Simulation summary

According to optB88-vdW on rev-vdW-DF2 geometries, an ordered monolayer of the carboxylic acid C13H26O2 (R-COOH → RCOO* + ½ H2, R = dodecyl) on Ta-terminated (0001) face of θ-TaN (packing density 3.84 molecules/nm², 2 per supercell) (remark: not checked against measurements; the uncoated surface has a lower, rebuilt form; a carboxylate has bent over, and binds through its carbon too) has a grafting energy per molecule from the vapour onto the ungrafted surface (favourable when negative) of -4.59 eV. At the r²SCAN level, SrF2 (space group Fm-3m) (fluorite-type structure) shows a lattice parameter a of 5.789 Å. Measurements on it find a = 5.8 Å (fluorite type). At the G0W0@ωB97X-D3(BJ)//ωB97X-D3(BJ) level, gaseous InMe2(PH3) (name: dimethyl(phosphine)indium) (remark: not checked against measurements) shows an IE of occupied level 7, numbered from the top with degenerate levels merged of 13.2 eV, an IE of occupied level 8, numbered from the top with degenerate levels merged of 13.3 eV, an IE of occupied level 9, numbered from the top with degenerate levels merged of 13.3 eV, an IE of occupied level 10, numbered from the top with degenerate levels merged of 14.7 eV, an IE of occupied level 11, numbered from the top with degenerate levels merged of 21.0 eV and an IE of occupied level 12, numbered from the top with degenerate levels merged of 21.8 eV. According to r²SCAN, an O atom (bonded to 3 Ga; 3.78 Å from the defect) at interstitial H (charge +1; as a hydroxyl; nearest metals Ga at 2.3 Å, Ga at 2.6 Å, Ga at 2.7 Å, Ga at 2.7 Å and Ga at 2.9 Å) in a-Ga$_{2}$O$_{3}$ (remark: such values missed their lab check; a learned potential made the glass) has a ¹⁷O quadrupole coupling C_Q (eQV_zz/h) of 3.42 MHz and a quadrupole asymmetry parameter η of 0.76.